{"formula": "atomic S adsorbed on bare Rh(111)", "case": "coverage 1.01 per nm²", "xc": "rev-vdW-DF2", "shortest bond length between an S atom of the adsorbate and an Rh atom of the surface [Å]": 2.25}